With LDA, we obtain for C3I3N3 (R-3c) (at 3 GPa) a CBM effective mass of 0.65 mₑ.